Computed values

crystal	system	method	remark	result
OH-terminated disordered RuO₂ layer on Ru(0001) at 3.8 OH/nm², modelling native ruthenium oxide	reaction O-H* + Ru(EtCp)2 → O-Ru(EtCp)* + EtCpH (Ru(EtCp)2 = bis(ethylcyclopentadienyl)ruthenium), simulation cell cross-section 1.57 nm²	rev-vdW-DF2//r2SCAN+rVV10	r2SCAN+rVV10 missed its lab check on barriers; a lower path may exist; its electronic state is in doubt; one patch of a glass that a learned potential made	energy barrier with respect to the adsorbed state 1.49 eV; transition-state energy relative to the separated reactants 0.46 eV
bare Rh(111) slab	reaction MoO2Cl2 → MoOCl2* + O*, simulation cell cross-section 0.99 nm²	rev-vdW-DF2//r2SCAN+rVV10	r2SCAN+rVV10 missed its lab check on barriers; its electronic state is in doubt; r2SCAN+rVV10's magnetism here may be an artefact	energy barrier with respect to the adsorbed state 0.73 eV; transition-state energy relative to the separated reactants -1.08 eV
hydrogen-passivated Si₀.₅Ge₀.₅(100)-(2×1) surface with a single H on every dimer atom	reaction Ge-H* + GeCl4 → Ge-Cl* + GeHCl3, simulation cell cross-section 1.22 nm²	optB88-vdW//r2SCAN+rVV10	r2SCAN+rVV10 missed its lab check on barriers; a lower path may exist; one random arrangement of the alloy	energy barrier with respect to the adsorbed state 0.95 eV; transition-state energy relative to the separated reactants 0.49 eV
bare Co(0001) slab	reaction Ru(acac)2(CO)2 → C12H13O6Ru* + H* (by C-H scission; Ru(acac)2(CO)2 = bis(acetylacetonato)dicarbonylruthenium), simulation cell cross-section 1.47 nm²	optB88-vdW//r2SCAN+rVV10	r2SCAN+rVV10 missed its lab check on barriers; a higher saddle may lie on the way; an unconfirmed saddle; crowded by its periodic images; the adsorbed molecule has a nearly broken bond	energy barrier with respect to the adsorbed state 0.35 eV
bare W(110)	reaction C6H9* + H2 → BuCCH + H* at a full inhibitor layer of 1-hexyne (bound by BuCCH → C6H9* + ½ H2; 5.4 per nm²), 1.48 nm² cell	RPBE//r2SCAN+rVV10	r2SCAN+rVV10 missed its lab check on layers' densities and losses; a barrierless path may exist; a higher saddle may lie on the way; a lower path may exist; the saddle may be that of another motion	energy barrier with respect to the adsorbed state 0.57 eV; transition-state energy relative to the separated reactants 0.88 eV; largest local barrier along the path, from an on-path minimum 1.19 eV
TiN (100), bare	reaction Ru(EtCp)(NC4H4) → C11H12NRu* + H* (by C-H scission, on the surface's metal atoms; Ru(EtCp)(NC4H4) = (ethylcyclopentadienyl)(pyrrolyl)ruthenium) at a full inhibitor layer of bis(dimethylamino)dimethylsilane (bound by SiMe2(NMe2)2 → SiC4H12N* + C2H6N*; 1.1 per nm²), simulation cell cross-section 1.78 nm²	rev-vdW-DF2//r2SCAN+rVV10	not checked against measurements; an unconfirmed saddle; its electronic state is in doubt	energy barrier with respect to the adsorbed state 1.85 eV
alpha-cristobalite SiO₂(101) with 4.9 surface Si-H sites/nm²	reaction Si-H* + Hf(NEtMe)4 → Si-NEtMe* + HfH(NEtMe)3 (Hf(NEtMe)4 = tetrakis(ethylmethylamido)hafnium), simulation cell cross-section 1.63 nm²	HSE06-D3(BJ)//r2SCAN+rVV10	r2SCAN+rVV10 missed its lab check on barriers; an unconfirmed saddle	energy barrier with respect to the adsorbed state 0.52 eV; transition-state energy relative to the separated reactants -0.34 eV
NiAl (110), bare	reaction Hf(MeCp)2Me(OMe) → Hf(MeCp)2Me* + OMe* (Hf(MeCp)2Me(OMe) = methoxo(methyl)bis(methylcyclopentadienyl)hafnium), simulation cell cross-section 0.92 nm²	rev-vdW-DF2//r2SCAN+rVV10	r2SCAN+rVV10 missed its lab check on barriers; a lower path may exist; crowded by its periodic images	energy barrier with respect to the adsorbed state 1.29 eV; transition-state energy relative to the separated reactants 0.24 eV
amorphous HfO₂ surface bearing 6.7 OH groups per nm²	reaction O-H* + Hf(OiPr)4 → O-Hf(OiPr)3* + iPrOH (Hf(OiPr)4 = tetraisopropoxohafnium), simulation cell cross-section 2.39 nm²	ωB97M-V//r2SCAN+rVV10	r2SCAN+rVV10 missed its lab check on barriers; one patch of a glass that a learned potential made	energy barrier with respect to the adsorbed state 0.86 eV; transition-state energy relative to the separated reactants -2.74 eV
H-terminated Ge(100)-(2×1), one H per surface dimer atom	reaction Ge-H* + AsH3 → Ge-AsH2* + H2, simulation cell cross-section 1.28 nm²	ωB97M-V//r2SCAN+rVV10	r2SCAN+rVV10 missed its lab check on barriers; a lower path may exist	energy barrier with respect to the adsorbed state 2.40 eV; transition-state energy relative to the separated reactants 2.10 eV
Si(100)-(2×1) surface with one OH and one H per dimer and all OH groups aligned on one side of the row	reaction O-H* + Hf(MeCp)2Me(OMe) → O-Hf(MeCp)2Me* + MeOH (Hf(MeCp)2Me(OMe) = methoxo(methyl)bis(methylcyclopentadienyl)hafnium), simulation cell cross-section 1.18 nm²	r2SCAN+rVV10	this method missed its lab check on barriers	energy barrier with respect to the adsorbed state 0.50 eV; transition-state energy relative to the separated reactants -0.56 eV
bare Pt(111)	reaction Ru(EtCp)(NC4H4) → Ru(NC4H4)* + EtCp* (Ru(EtCp)(NC4H4) = (ethylcyclopentadienyl)(pyrrolyl)ruthenium), 1.07 nm² cell	optB88-vdW//r2SCAN+rVV10	r2SCAN+rVV10 missed its lab check on barriers; a lower, reacted state exists; crowded by its periodic images; its electronic state is in doubt	energy barrier with respect to the adsorbed state 0.96 eV
hydroxylated (0001) face of hexagonal La₂O₃ at an areal OH density of 10.0 nm⁻²	reaction [C6H6N]* + MoCl5 → Cl* + [C6H6N]MoCl4 at a full inhibitor layer of aniline (bound by aniline + OH* → C6H6N* + H2O; 3.3 per nm²), less one molecule per cell,, simulation cell cross-section 1.20 nm²	r2SCAN+rVV10	not checked against measurements; the adsorbed precursor is ionized, so this holds only at about one per cell; the slab has a lower form; the surface has many forms, and lower ones may exist	energy barrier with respect to the adsorbed state 0.24 eV
amorphous Al₂O₃ with no terminating surface groups	reaction Ru(EtCp)2 → Ru(EtCp)* + EtCp* (Ru(EtCp)2 = bis(ethylcyclopentadienyl)ruthenium) at a full inhibitor layer of aniline (bound by aniline → C6H6N* + H*; 2.7 per nm²), less one molecule per cell,, simulation cell cross-section 1.11 nm²	rev-vdW-DF2//r2SCAN+rVV10	not checked against measurements; an unconfirmed saddle; crowded by its periodic images; one patch of a glass that a learned potential made	energy barrier with respect to the adsorbed state 4.13 eV
amorphous Ta₂O₅ surface bearing 4.7 OH groups per nm²	reaction Mo(MeCp)(CO)2(NO) → Mo(MeCp)(CO)(NO)* + CO (Mo(MeCp)(CO)2(NO) = dicarbonyl(methylcyclopentadienyl)(nitrosyl)molybdenum), simulation cell cross-section 1.27 nm²	optB88-vdW//r2SCAN+rVV10	r2SCAN+rVV10 missed its lab check on barriers; one patch of a glass that a learned potential made; other bonds change too; the slab has a lower form	energy barrier with respect to the adsorbed state 1.43 eV; transition-state energy relative to the separated reactants 0.00 eV
bare cubic TaN(100), distorted	reaction Ru(dmbd)(CO)3 → RuC9H10O3* (in which its C bonds to the surface's N; Ru(dmbd)(CO)3 = tricarbonyl(2,3-dimethylbutadiene)ruthenium), simulation cell cross-section 1.54 nm²	RPBE//r2SCAN+rVV10	r2SCAN+rVV10 missed its lab check on barriers; a structure isn't fully relaxed; includes a rearrangement of the surface; its electronic state is in doubt; the adsorbed molecule has a nearly broken bond; the ideal slab's distortion is peculiar to this cell	energy barrier with respect to the adsorbed state 1.29 eV